Simulation summary

CuPt-ordered Ga$_2$PAs(11$\bar{2}$0) surface, 5.9 Å slab by r²SCAN => mean distance to the nearest neighbour 2.364 Å, distance between the film's outermost nuclei 4.486 Å, shortest distance between two atoms 2.318 Å
Cs3K9Zn2Se8 (space group Cm) by GGA-PBE => energy of mixing from K6ZnSe4 and Cs6ZnSe4 in the P63mc structure 15.09 meV/atom
InGa3Sb3As (space group Amm2), neutral Sb vacancy (next to 2 Ga and 2 In), 32-atom cell by r²SCAN => mean outward shift of the defect site's first shell of neighbours -0.393 Å, largest shift of a host atom 0.750 Å
monoclinic AlIn$_5$As$_6$(010) surface (space group Cm), 6.4 Å slab by GGA-PBE => electron affinity 4.36 eV
In2Ga2As3N (space group Fmm2) by GGA-PBEsol => energy of mixing from InGaAs2 and InGaN2 in the P-4m2 structure 87.54 meV/atom
tetragonal IrPd$_2$NiGe$_2$(001) surface (space group P$\bar{4}$m2), 19.1 Å slab by r2SCAN+rVV10 => work function 4.81 eV
alpha-Bi$_2$SeO$_5$, neutral O vacancy defect ($\mathrm{Vac_{O}}$) (site 4 of 6), 32-atom host supercell, chemical potentials taken from the elemental phases by MACE-MPA-0+D3(BJ) (machine-learned potential) => defect formation energy 2.62 eV
hexagonal NbWSe$_2$Te$_2$ (space group P$\bar{6}$m2) by r2SCAN+rVV10 (remark: doubtful) => density of states within about 0.4 eV of the Fermi level 0.473 states/eV per atom